Compound & Space group & System & Functional & Calculated electronic band gap [eV] \\
\hline
MgCu₂Se₂ (112̄0) & #166 & slab thickness = 11.7 Å & HSEsol & 1.53 \\